Relaxed structures from a DFT study of Al on Au's site at the 1/2⟨110⟩ 60° dislocation in Au (Fm-3m)

They can include metastable forms and reference structures, such as a clean host or a free molecule. Learned potentials proposed many of the starting structures, and made any amorphous part.

The defect in the dipole's cell (AlAu629), relaxed in PBEsol with the first 426 atoms held:
630
Lattice="43.9403 0 -0.7218 1.2405 28.2963 0.7132 0 0 8.6613" pbc="T T T"
Au 25.762 1.048 -0.359
Au 20.598 1.246 -0.286
Au 27.482 3.318 -0.309
Au 32.586 3.256 -0.284
Au 22.343 3.484 -0.265
Au 42.462 10.467 -0.264
Au 44.093 12.923 -0.321
Au 37.706 3.279 -0.156
Au 29.203 5.614 -0.243
Au 34.266 5.583 -0.192
Au 24.117 5.735 -0.234
Au 30.933 7.942 -0.177
Au 25.957 8.037 -0.189
Au 40.888 8.031 -0.162
Au 41.219 1.049 -0.068
Au 39.33 5.637 -0.109
Au 35.922 7.942 -0.146
Au 27.719 10.375 -0.126
Au 42.842 3.41 -0.025
Au 24.541 12.894 -0.036
Au 21.354 15.452 0.074
Au 19.93 20.302 0.224
Au 3.418 10.666 0.269
Au 21.758 22.606 0.272
Au 23.527 24.86 0.304
Au 25.272 27.098 0.326
Au 1.867 8.208 0.388
Au 1.799 15.387 0.369
Au 20.11 27.293 0.397
Au 0.494 5.775 0.713
Au 2.457 1.239 0.805
Au 4.097 3.591 0.917
Au 23.183 1.144 1.118
Au 7.662 1.351 1.085
Au 30.035 3.273 1.136
Au 18.012 1.334 1.193
Au 12.848 1.4 1.218
Au 35.143 3.259 1.212
Au 24.919 3.391 1.15
Au 19.751 3.582 1.217
Au 31.735 5.588 1.218
Au 26.666 5.664 1.198
Au 21.545 5.822 1.233
Au 5.761 5.899 1.224
Au 43.357 8.107 1.224
Au 9.334 3.659 1.262
Au 14.542 3.7 1.284
Au 36.798 5.597 1.295
Au 16.305 5.97 1.303
Au 33.429 7.931 1.283
Au 28.44 7.978 1.257
Au 38.409 7.977 1.301
Au 23.492 8.119 1.263
Au 18.646 8.322 1.307
Au 25.274 10.454 1.323
Au 43.805 1.14 1.448
Au 40.27 3.332 1.357
Au 41.872 5.698 1.374
Au 11.007 5.981 1.366
Au 9.122 8.33 1.445
Au 13.89 8.419 1.369
Au 20.42 10.669 1.357
Au 15.572 10.831 1.417
Au 22.11 13.006 1.426
Au 10.721 10.801 1.496
Au 12.356 13.234 1.533
Au 17.24 13.196 1.471
Au 23.786 15.341 1.499
Au 18.917 15.545 1.533
Au 4.005 22.616 1.545
Au 2.067 27.171 1.468
Au 5.866 10.718 1.619
Au 7.485 13.149 1.627
Au 9.132 15.587 1.625
Au 14.023 15.634 1.564
Au 20.619 17.889 1.6
Au 10.79 18.008 1.618
Au 15.715 18.008 1.606
Au 7.477 20.34 1.625
Au 12.456 20.394 1.639
Au 9.081 22.722 1.625
Au 5.604 24.982 1.56
Au 7.237 27.334 1.633
Au 4.296 8.295 1.67
Au 4.246 15.476 1.737
Au 5.88 17.917 1.686
Au 2.531 20.204 1.712
Au 22.399 20.224 1.661
Au 17.445 20.357 1.665
Au 14.144 22.739 1.703
Au 19.211 22.674 1.725
Au 10.732 25.063 1.705
Au 0.971 10.565 1.813
Au 2.598 13.026 1.765
Au 20.953 24.951 1.775
Au 15.841 25.058 1.786
Au 22.688 27.201 1.808
Au 12.407 27.382 1.825
Au 17.54 27.356 1.858
Au 1.488 3.501 2.22
Au 3.093 5.848 2.314
Au 5.052 1.319 2.366
Au 25.762 1.048 2.528
Au 20.598 1.246 2.601
Au 10.262 1.38 2.627
Au 27.482 3.318 2.578
Au 32.586 3.256 2.603
Au 22.343 3.484 2.622
Au 6.723 3.623 2.591
Au 29.203 5.614 2.644
Au 42.462 10.467 2.623
Au 44.093 12.923 2.566
Au 15.429 1.388 2.66
Au 37.706 3.279 2.731
Au 11.938 3.695 2.737
Au 17.148 3.66 2.698
Au 34.266 5.583 2.695
Au 24.117 5.735 2.653
Au 18.942 5.908 2.709
Au 30.933 7.942 2.711
Au 35.922 7.942 2.741
Au 25.957 8.037 2.698
Au 40.888 8.031 2.725
Au 21.054 8.219 2.725
Au 41.219 1.049 2.819
Au 39.33 5.637 2.779
Au 8.383 5.939 2.796
Au 13.651 5.997 2.784
Au 11.514 8.386 2.846
Au 16.263 8.397 2.781
Au 27.719 10.375 2.761
Au 22.843 10.556 2.78
Au 17.998 10.77 2.828
Au 42.842 3.41 2.863
Au 13.146 10.839 2.897
Au 24.541 12.894 2.851
Au 19.678 13.114 2.891
Au 14.798 13.238 2.943
Au 3.031 24.902 2.941
Au 6.713 8.3 2.967
Au 8.297 10.752 2.992
Au 9.92 13.196 3.019
Au 21.354 15.452 2.961
Au 11.576 15.624 3.033
Au 16.472 15.608 2.99
Au 18.173 17.963 3.049
Au 6.548 22.679 3.028
Au 4.653 27.264 2.984
Au 5.044 13.1 3.134
Au 6.69 15.538 3.118
Au 8.333 17.971 3.086
Au 13.252 18.023 3.052
Au 4.998 20.283 3.091
Au 19.93 20.302 3.111
Au 9.963 20.378 3.069
Au 14.952 20.387 3.098
Au 11.613 22.74 3.112
Au 8.168 25.039 3.072
Au 3.418 10.666 3.156
Au 3.428 17.845 3.199
Au 21.758 22.606 3.159
Au 16.676 22.719 3.165
Au 23.527 24.86 3.191
Au 18.393 25.019 3.232
Au 13.289 25.069 3.204
Au 25.272 27.098 3.213
Au 9.827 27.364 3.191
Au 1.867 8.208 3.275
Au 1.799 15.387 3.256
Au 20.11 27.293 3.284
Au 14.975 27.384 3.3
Au 0.494 5.775 3.6
Au 2.457 1.239 3.692
Au 4.097 3.591 3.804
Au 23.183 1.144 4.005
Au 7.662 1.351 3.972
Au 30.035 3.273 4.023
Au 24.919 3.391 4.037
Au 18.012 1.334 4.08
Au 12.848 1.4 4.105
Au 35.143 3.259 4.099
Au 19.751 3.582 4.104
Au 9.334 3.659 4.149
Au 31.735 5.588 4.105
Au 26.666 5.664 4.085
Au 21.545 5.822 4.12
Au 5.761 5.899 4.111
Au 28.44 7.978 4.144
Au 43.357 8.107 4.111
Au 40.27 3.332 4.244
Au 14.542 3.7 4.171
Au 36.798 5.597 4.182
Au 16.305 5.97 4.191
Au 33.429 7.931 4.17
Au 38.409 7.977 4.188
Au 23.492 8.119 4.15
Au 18.646 8.322 4.194
Au 25.274 10.454 4.21
Au 20.42 10.669 4.245
Au 43.805 1.14 4.335
Au 41.872 5.698 4.261
Au 11.007 5.981 4.253
Au 9.122 8.33 4.332
Au 13.89 8.419 4.257
Au 15.572 10.831 4.304
Au 22.11 13.006 4.313
Au 10.721 10.801 4.383
Au 12.356 13.234 4.42
Au 17.24 13.196 4.358
Au 23.786 15.341 4.386
Au 18.917 15.545 4.42
Au 4.005 22.616 4.433
Au 5.604 24.982 4.447
Au 2.067 27.171 4.355
Au 5.866 10.718 4.506
Au 7.485 13.149 4.514
Au 9.132 15.587 4.512
Au 14.023 15.634 4.451
Au 20.619 17.889 4.487
Au 10.79 18.008 4.505
Au 15.715 18.008 4.493
Au 22.399 20.224 4.548
Au 7.477 20.34 4.512
Au 12.456 20.394 4.526
Au 9.081 22.722 4.512
Au 7.237 27.334 4.52
Au 4.296 8.295 4.557
Au 4.246 15.476 4.624
Au 5.88 17.917 4.573
Au 2.531 20.204 4.599
Au 17.445 20.357 4.552
Au 14.144 22.739 4.59
Au 19.211 22.674 4.612
Au 10.732 25.063 4.592
Au 0.971 10.565 4.7
Au 2.598 13.026 4.652
Au 20.953 24.951 4.662
Au 15.841 25.058 4.673
Au 22.688 27.201 4.695
Au 12.407 27.382 4.712
Au 17.54 27.356 4.746
Au 1.488 3.501 5.107
Au 3.093 5.848 5.201
Au 5.052 1.319 5.253
Au 25.762 1.048 5.415
Au 20.598 1.246 5.488
Au 10.262 1.38 5.514
Au 15.429 1.388 5.547
Au 27.482 3.318 5.465
Au 32.586 3.256 5.49
Au 22.343 3.484 5.51
Au 6.723 3.623 5.478
Au 29.203 5.614 5.531
Au 24.117 5.735 5.54
Au 42.462 10.467 5.51
Au 44.093 12.923 5.453
Au 37.706 3.279 5.618
Au 11.938 3.695 5.624
Au 17.148 3.66 5.586
Au 34.266 5.583 5.582
Au 18.942 5.908 5.596
Au 30.933 7.942 5.598
Au 35.922 7.942 5.628
Au 25.957 8.037 5.586
Au 40.888 8.031 5.612
Au 21.054 8.219 5.612
Au 27.719 10.375 5.648
Au 41.219 1.049 5.706
Au 39.33 5.637 5.666
Au 8.383 5.94 5.683
Au 13.651 5.997 5.671
Au 11.514 8.386 5.733
Au 16.263 8.397 5.668
Au 22.843 10.556 5.667
Au 17.998 10.77 5.715
Au 24.541 12.894 5.738
Au 42.842 3.41 5.75
Au 13.145 10.839 5.784
Au 19.678 13.114 5.778
Au 14.798 13.238 5.83
Au 21.354 15.452 5.848
Au 3.031 24.902 5.828
Au 6.713 8.3 5.855
Au 8.297 10.752 5.879
Au 9.92 13.196 5.906
Au 11.576 15.624 5.92
Au 16.472 15.608 5.877
Au 13.252 18.023 5.939
Au 18.173 17.963 5.936
Au 6.548 22.679 5.916
Au 4.653 27.264 5.871
Au 3.418 10.666 6.043
Au 5.044 13.1 6.021
Au 6.69 15.538 6.005
Au 8.333 17.971 5.973
Au 4.998 20.283 5.978
Au 19.93 20.302 5.998
Au 9.963 20.378 5.956
Au 14.952 20.387 5.985
Au 21.758 22.606 6.046
Au 11.613 22.74 5.999
Au 8.168 25.039 5.959
Au 1.799 15.387 6.143
Au 3.428 17.845 6.086
Au 16.676 22.719 6.052
Au 23.527 24.86 6.078
Au 18.393 25.019 6.119
Au 13.289 25.069 6.091
Au 25.272 27.098 6.1
Au 9.827 27.364 6.078
Au 1.867 8.208 6.162
Au 20.11 27.293 6.171
Au 14.975 27.384 6.187
Au 0.494 5.775 6.487
Au 2.457 1.239 6.579
Au 4.097 3.591 6.692
Au 23.183 1.144 6.893
Au 7.662 1.351 6.859
Au 30.035 3.273 6.91
Au 24.919 3.391 6.925
Au 18.012 1.334 6.968
Au 12.848 1.4 6.992
Au 35.143 3.259 6.987
Au 19.751 3.582 6.991
Au 9.334 3.659 7.037
Au 31.735 5.588 6.992
Au 26.666 5.664 6.973
Au 21.545 5.822 7.007
Au 5.761 5.899 6.998
Au 28.44 7.978 7.031
Au 23.492 8.119 7.038
Au 43.357 8.107 6.999
Au 40.27 3.332 7.131
Au 14.542 3.7 7.058
Au 36.798 5.597 7.069
Au 41.872 5.698 7.149
Au 11.007 5.981 7.14
Au 16.305 5.97 7.078
Au 33.429 7.931 7.057
Au 38.409 7.977 7.075
Au 18.646 8.322 7.081
Au 13.89 8.419 7.144
Au 25.274 10.454 7.098
Au 20.42 10.669 7.131
Au 43.805 1.14 7.223
Au 9.122 8.33 7.219
Au 15.572 10.831 7.191
Au 22.11 13.006 7.2
Au 17.24 13.196 7.245
Au 2.067 27.171 7.242
Au 10.721 10.801 7.27
Au 12.356 13.234 7.307
Au 23.786 15.341 7.274
Au 18.917 15.545 7.307
Au 14.023 15.634 7.338
Au 4.005 22.616 7.32
Au 5.604 24.982 7.334
Au 4.296 8.295 7.444
Au 5.866 10.718 7.393
Au 7.485 13.149 7.402
Au 9.132 15.587 7.399
Au 20.619 17.889 7.374
Au 10.79 18.008 7.392
Au 15.715 18.008 7.38
Au 22.399 20.224 7.435
Au 7.477 20.34 7.399
Au 12.456 20.394 7.413
Au 17.445 20.357 7.439
Au 9.081 22.722 7.399
Au 7.237 27.334 7.407
Au 2.598 13.026 7.539
Au 4.246 15.476 7.511
Au 5.88 17.917 7.461
Au 2.531 20.204 7.486
Au 14.144 22.739 7.477
Au 19.211 22.674 7.499
Au 20.953 24.951 7.549
Au 10.732 25.063 7.479
Au 0.971 10.565 7.586
Au 15.841 25.058 7.56
Au 22.688 27.201 7.582
Au 12.407 27.382 7.599
Au 17.54 27.356 7.633
Au 1.488 3.502 7.994
Au 5.052 1.319 8.14
Au 3.093 5.848 8.088
Au 10.262 1.38 8.401
Au 15.429 1.388 8.434
Au 6.723 3.623 8.365
Au 11.938 3.695 8.511
Au 17.148 3.66 8.472
Au 18.942 5.908 8.483
Au 21.054 8.219 8.499
Au 8.383 5.939 8.569
Au 13.651 5.997 8.558
Au 11.514 8.386 8.62
Au 16.263 8.397 8.555
Au 22.843 10.556 8.554
Au 17.998 10.77 8.602
Au 6.713 8.3 8.741
Au 13.146 10.839 8.671
Au 19.678 13.114 8.665
Au 14.798 13.238 8.717
Au 3.031 24.902 8.715
Au 8.297 10.752 8.766
Au 9.92 13.196 8.793
Au 11.576 15.624 8.807
Au 16.472 15.608 8.764
Au 13.252 18.023 8.826
Au 18.173 17.963 8.823
Au 9.963 20.378 8.843
Au 6.548 22.679 8.802
Au 8.168 25.039 8.846
Au 4.653 27.264 8.757
Au 5.044 13.1 8.908
Au 6.69 15.538 8.892
Au 8.333 17.971 8.86
Au 4.998 20.283 8.865
Au 14.952 20.387 8.872
Au 11.613 22.74 8.886
Au 16.676 22.719 8.939
Au 3.428 17.845 8.973
Au 18.393 25.019 9.006
Au 13.289 25.069 8.977
Au 9.827 27.364 8.965
Au 14.975 27.384 9.074
Au 30.902 0.941 -0.378
Au 36.042 0.953 -0.28
Au 37.557 10.348 -0.157
Au 39.203 12.778 -0.186
Au 40.848 15.217 -0.202
Au 42.473 17.65 -0.22
Au 32.638 10.306 -0.127
Au 29.421 12.729 -0.064
Au 34.317 12.702 -0.105
Au 35.975 15.13 -0.088
Au 37.615 17.563 -0.067
Au 31.097 15.102 -0.013
Au 26.218 15.234 0.035
Au 32.764 17.513 0.03
Au 39.168 20.024 -0.029
Au 27.904 17.576 0.101
Au 23.054 17.792 0.145
Au 29.677 19.941 0.144
Al 34.397 19.923 0.081
Au 32.161 22.358 0.15
Au 37.504 22.397 0.13
Au 24.853 20.126 0.2
Au 26.91 22.431 0.218
Au 33.934 24.609 0.187
Au 28.711 24.682 0.23
Au 39.144 24.703 0.321
Au 30.442 26.949 0.264
Au 35.607 26.931 0.289
Au 40.815 27 0.544
Au 42.77 22.47 0.58
Au 44.382 24.811 0.691
Au 33.467 0.938 1.093
Au 28.335 0.981 1.065
Au 40.011 10.398 1.245
Au 41.648 12.838 1.196
Au 43.294 15.288 1.17
Au 38.631 0.982 1.279
Au 30.177 10.326 1.317
Au 35.1 10.315 1.307
Au 36.761 12.737 1.304
Au 38.411 15.169 1.304
Au 40.031 17.604 1.316
Au 41.589 20.026 1.272
Au 31.872 12.7 1.361
Au 26.977 12.797 1.392
Au 33.542 15.108 1.391
Au 35.174 17.58 1.406
Au 28.654 15.144 1.456
Au 30.328 17.506 1.513
Au 32.09 19.913 1.522
Au 36.712 20.01 1.453
Au 34.815 22.27 1.531
Au 25.48 17.681 1.569
Au 27.276 20.023 1.618
Au 29.532 22.365 1.626
Au 31.314 24.639 1.647
Au 40.108 22.42 1.688
Au 24.32 22.518 1.694
Au 36.513 24.638 1.655
Au 26.113 24.762 1.712
Au 33.027 26.918 1.705
Au 27.858 27.008 1.733
Au 0.979 17.747 1.847
Au 38.197 26.962 1.824
Au 41.769 24.727 1.987
Au 43.413 27.073 2.11
Au 30.902 0.942 2.51
Au 36.042 0.953 2.607
Au 44.021 20.103 2.552
Au 37.557 10.347 2.729
Au 39.203 12.778 2.701
Au 40.849 15.216 2.686
Au 42.473 17.651 2.669
Au 32.638 10.306 2.759
Au 29.421 12.727 2.822
Au 34.318 12.704 2.778
Au 35.974 15.138 2.791
Au 37.595 17.577 2.818
Au 39.158 20.023 2.849
Au 31.096 15.092 2.872
Au 26.218 15.233 2.923
Au 32.749 17.475 2.923
Au 1.437 22.539 2.921
Au 27.902 17.578 2.987
Au 23.055 17.792 3.032
Au 29.675 19.94 3.022
Au 34.394 19.911 2.968
Au 32.173 22.328 3.037
Au 37.481 22.377 3.016
Au 24.853 20.124 3.087
Au 26.91 22.43 3.105
Au 33.922 24.606 3.07
Au 28.71 24.679 3.118
Au 39.138 24.695 3.207
Au 30.441 26.949 3.152
Au 35.602 26.93 3.175
Au 40.813 26.998 3.43
Au 42.77 22.469 3.468
Au 44.381 24.811 3.579
Au 33.466 0.936 3.98
Au 28.334 0.981 3.951
Au 40.011 10.397 4.132
Au 41.647 12.837 4.082
Au 43.294 15.286 4.056
Au 38.632 0.981 4.166
Au 30.175 10.324 4.204
Au 35.1 10.315 4.193
Au 31.869 12.693 4.249
Au 36.761 12.731 4.189
Au 38.408 15.17 4.187
Au 40.023 17.604 4.2
Au 41.587 20.025 4.155
Au 26.978 12.798 4.28
Au 28.655 15.145 4.343
Au 33.541 15.08 4.281
Au 35.181 17.503 4.319
Au 30.322 17.507 4.401
Au 32.03 19.901 4.443
Au 36.777 19.988 4.38
Au 34.843 22.327 4.448
Au 25.483 17.681 4.457
Au 27.279 20.023 4.508
Au 29.526 22.357 4.512
Au 31.315 24.632 4.528
Au 36.52 24.647 4.541
Au 40.105 22.418 4.573
Au 24.321 22.517 4.581
Au 26.113 24.762 4.598
Au 33.025 26.915 4.594
Au 27.857 27.008 4.62
Au 0.981 17.746 4.733
Au 38.197 26.962 4.711
Au 41.764 24.727 4.874
Au 43.411 27.072 4.997
Au 30.902 0.942 5.397
Au 44.02 20.103 5.438
Au 36.041 0.952 5.494
Au 32.637 10.303 5.647
Au 37.557 10.345 5.617
Au 39.202 12.778 5.587
Au 40.848 15.216 5.571
Au 42.472 17.65 5.553
Au 29.421 12.728 5.709
Au 34.317 12.696 5.671
Au 35.977 15.117 5.685
Au 37.599 17.567 5.712
Au 31.096 15.094 5.76
Au 26.219 15.234 5.81
Au 32.751 17.475 5.801
Au 39.17 20.021 5.753
Au 1.438 22.539 5.808
Au 27.905 17.579 5.878
Au 23.055 17.792 5.919
Au 29.686 19.943 5.933
Au 34.397 19.909 5.861
Au 32.168 22.33 5.914
Au 37.481 22.372 5.904
Au 24.853 20.125 5.975
Au 26.911 22.431 5.993
Au 33.925 24.596 5.969
Au 28.71 24.68 6.002
Au 30.44 26.95 6.036
Au 39.133 24.693 6.095
Au 35.6 26.928 6.064
Au 40.81 26.997 6.318
Au 42.774 22.47 6.353
Au 44.383 24.812 6.466
Au 28.334 0.98 6.839
Au 33.467 0.938 6.867
Au 43.293 15.286 6.943
Au 40.011 10.398 7.019
Au 41.647 12.838 6.969
Au 41.592 20.025 7.045
Au 38.63 0.981 7.052
Au 30.176 10.326 7.092
Au 35.1 10.312 7.083
Au 31.869 12.697 7.138
Au 36.761 12.731 7.079
Au 38.41 15.165 7.075
Au 40.031 17.601 7.085
Au 26.978 12.798 7.167
Au 28.655 15.146 7.231
Au 33.539 15.095 7.171
Au 35.18 17.534 7.217
Au 30.332 17.51 7.289
Au 25.48 17.681 7.345
Au 36.724 20 7.303
Au 32.107 19.924 7.371
Au 27.279 20.023 7.392
Au 34.812 22.252 7.368
Au 29.531 22.367 7.402
Au 31.313 24.641 7.411
Au 36.508 24.634 7.423
Au 40.112 22.42 7.457
Au 24.32 22.518 7.467
Au 26.113 24.762 7.486
Au 33.027 26.916 7.479
Au 27.857 27.008 7.507
Au 0.979 17.746 7.62
Au 38.194 26.96 7.597
Au 41.77 24.729 7.76
Au 43.413 27.074 7.883
Au 44.021 20.103 8.327
Au 1.437 22.538 8.695
